Simulation summary

When K2Ni3Se4 (Fddd) is calculated with vdW-DF2 (remark: doubtful: it includes the strain energy of another functional's geometry), the formation energy from the elements is -0.62 eV/atom.
When NbMnRuIr (F-43m, no. 216) is calculated with OFR2 (remark: doubtful: it includes the strain energy of another functional's geometry), the formation energy from the elements is -0.33 eV/atom.